DFT results

HfZr5Si3 in Amm2, no. 38 / r²SCAN / average volume per atom 20 Å³ per atom